Computed values

Q: What does DFT-r2SCAN give for magnesium silicon diphosphide [Pna21, #33]?
A: The theoretical density is 2.27 g/cm^3, the signed distance to the hull of all other phases (positive above) is -74 meV per atom and the cohesive energy is 3.82 eV per atom.
In experiments on MgSiP2 (chalcopyrite, I-42d), the density is 2.296 g/cm³ (X-ray).

Task: estimate the r²SCAN+rVV10 result for InAsO3 [R-3, #148].
Answer: formation energy per atom -1.5 eV per atom

Q: What does DFT-r2SCAN give for antifluorite diberyllium carbide?
A: The theoretical density is 2.46 g/cm^3, the signed distance to the hull of all other phases (positive above) is -273 meV per atom and the cohesive energy is 5.35 eV per atom.
In the lab, it shows a density of 2.44 g/cm³ (given as specific gravity) and a cohesive energy of 5.12 eV per atom (cubic, atomization energy from thermochemical data at 298 K).

Task: estimate the DFT-r2SCAN result for the IrRhP (110) surface [Fm-3m, #225].
Answer: surface energy per unit area 2.0 J m⁻²

Task: estimate the DFT-r2SCAN result for Fe2Pd2Pt [P4/m].
Answer: magnetization M 1.5 μ_B/atom

Q: What does DFT-r2SCAN give for the (001) surface of TlAg2Zn2(AsO4)3 [I41/acd] (remark: perhaps lowered by a distortion)?
A: The surface energy per unit area is 0.8 J m⁻².

Q: What does DFT-r2SCAN give for SrCu2(BO3)2 [I-42m]?
A: The incompressibility is 79 GPa.

Q: What does DFT-r2SCAN give for Al4Cd2V8Ti2C5 [P-3m1, #164]?
A: The formation energy per atom is -0.6 eV per atom.